{"compound": "Sr₂Y₂CP₂", "space_group": "I4/mmm", "method": "r²SCAN", "V/N [Å³ per atom]": 25.0}
{"compound": "Li₃IrO₃", "space_group": "P4₂/mnm", "method": "r²SCAN", "incompressibility [GPa]": 74}